DFT results

Task: estimate the r2SCAN meta-GGA result for diyttrium dioxide sulfide (space group C2/c, #15) (remark: without LO-TO splitting).
Answer: ω$_{max}$(Γ) 577 cm⁻¹

Task: estimate the HSE06 hybrid DFT result for GaNi$_{2}$Y$_{2}$ (space group Immm, #71) ((001) in-plane biaxial strain of +1.5%).
Answer: V/N 18.8 Å³/atom

Q: What does r2SCAN-L give for Pb2ZrTaO6 (space group R3m)?
A: The DOS within ~0.2 eV of E$_{F}$ is 0.446 states/eV per atom.

Q: What does DFT (PBEsol) give for ordered Cd$_{0.8}$Mg$_{0.2}$S (space group I-4m2, #119) (remark: without LO-TO splitting)?
A: The ω$_{max}$(Γ) is 357 cm⁻¹.